Calculated properties

| formula | space group | case | theory | remark | result |
|---|---|---|---|---|---|
| infinite-layer barium cuprate | - | point defect v_Ba (q = 0), 32-atom cell, from the pure elements | r²SCAN | - | formation enthalpy 7.87 eV |
| RuCo2GeSi2(110) surface | No. 99 | 8.1 Å film | HSE06 | doubtful | vacuum work function 4.77 eV |
| Ti4Mn3Rh | No. 47 | point defect Re_Mn (site 1 of 2), 1 in 12 | r²SCAN | doubtful | ΔE_sub -0.53 eV |
| ordered Cd0.8Hg0.2Se0.2Te0.8 | No. 44 | - | PBEsol | - | Voigt–Reuss–Hill shear modulus 14.16 GPa; Young's modulus E in the Hill approximation 38.28 GPa; Poisson's ratio (Voigt–Reuss–Hill average) 0.351; polycrystalline longitudinal sound velocity 3.146 km s⁻¹; isotropic aggregate VS 1.507 km s⁻¹; Debye temperature from elastic constants 157.3 K |
| SrRh2SiGe | No. 107 | point defect v_Si (q = 0), 25-atom cell, from the pure elements | HSE06 | doubtful: it includes the strain energy of another functional's geometry | formation enthalpy 3.24 eV |
| TiNb | P4/nmm | - | LDA | - | density of states within about 0.2 eV of the Fermi energy 1.757 states/eV per atom; Fermi-surface average of vF 3.182 10⁵ m/s |
| Mg6CrMnO8 | No. 123 | point defect O_i (q = 0), 32-atom cell, from the pure elements | r²SCAN | - | formation enthalpy 0.81 eV |
| Ta5Rh | No. 65 | - | PBEsol | without LO-TO splitting | maximum zone-center phonon frequency (no LO-TO splitting) 194 cm^-1 |
| ordered Cd0.5Zn0.5Se | No. 31 | - | PET-MAD-S 1.6 (machine-learned potential) | - | bulk modulus 53 GPa |
| Hf2S3 | No. 148 | - | r²SCAN+SOC | - | density of states within about 0.2 eV of the Fermi energy 0.352 states/eV per atom |
| K4HClBr2 | No. 10 | point defect Se_Cl, 1 in 4 | r²SCAN+D4 | doubtful: differences from other cells or methods may come from unequal k-meshes, smearings or other settings | largest local magnetic moment (spin contribution) 0.789 μ_B |
| Mg2Al2Se5 | P-3m1 | - | r²SCAN+D3(BJ) | - | calculated band gap 1.90 eV |